compound & space group & system & functional & remark & result \\
\hline
hafnium zirconate (HfZrO4) & P-1 & zinc incorporated on the hafnium sublattice, an ordered alloy & r²SCAN with HSE06 band edges + a polaron self-interaction correction & a charge may not be stable; such peaks were too low in GaN & Eem (radiative e⁻ capture, initial charge -1) 3.02 eV \\
shorted metal-ferroelectric-metal structure of Pca2_1 ZrO2(111) with Re(0001) as top and bottom electrodes & - & 6 cation planes thick, hcp Re strained to fit the film, abrupt single-domain model, polarization counted from cubic fluorite, at the interface that the polarization points away from & r²SCAN+rVV10 & not checked against measurements & N_contacts/A for O(film)–Re(electrode) 10.9 per nm²; shortest contact distance between film O and electrode Re atoms 2.03 Å; average contact length d_avg from oxygen in the film to rhenium in the electrode 2.24 Å; N_contacts/A for Zr(film)–Re(electrode) 30.6 per nm²; shortest contact distance between film Zr and electrode Re atoms 3.04 Å; average contact length d_avg from zirconium in the film to rhenium in the electrode 3.43 Å \\